Calculations on B2 RhAl (Pm-3m) (+1.5% biaxial strain in the (001) plane, other dimensions held) with MACE-MPA-0 (machine-learned potential) yield an energy relative to the unstrained cell of 8.266 meV/atom and a mean in-plane stress, positive in tension of 6.242 GPa.
With PET-OMat-S (machine-learned potential), we obtain for AgAl₃Pr (I4mm, No. 107) (-0.75% biaxial strain in the (100) plane) an energy relative to the unstrained cell of 1.022 meV/atom and a mean in-plane stress, positive in tension of -1.052 GPa.
Calculations on AlAs₃Ga₂ (Cmc2₁, No. 36) (-1.5% uniaxial strain along [100], other dimensions held) with DFT-PBEsol yield an energy relative to the unstrained cell of 2.197 meV/atom and a uniaxial stress, positive in tension of -2.029 GPa.
Calculations on h-BN (P6₃/mmc, No. 194) (-1.5% biaxial strain in the (0001) plane) with r2SCAN+rVV10 yield an energy relative to the unstrained cell of 15.01 meV/atom and a mean in-plane stress, positive in tension of -18.31 GPa.
With PET-OMAD-S+D3(BJ) (machine-learned potential), we obtain for As₂Se₃ (C2/m, No. 12) (-1% uniaxial strain along [010]) an energy relative to the unstrained cell of 0.406 meV/atom and a uniaxial stress, positive in tension of -0.578 GPa.
Calculations on β-HgS (F-43m) (+3.6% uniaxial strain along [110]) with Stillinger-Weber (force field) yield an energy relative to the unstrained cell of 6.653 meV/atom and a uniaxial stress, positive in tension of 2.365 GPa.
Calculations on 4H-CSi (+3.6% shear strain between [1-100] and [0001]) with Vashishta (force field) yield an energy relative to the unstrained cell of 5.013 meV/atom and a shear stress of 4.215 GPa.
Calculations on BrCoLaNb₂O₇ (P4/mmm, No. 123) (+0.75% biaxial strain in the (001) plane) with PET-OMat-S (machine-learned potential) yield an energy relative to the unstrained cell of 1.060 meV/atom and a mean in-plane stress, positive in tension of 1.466 GPa.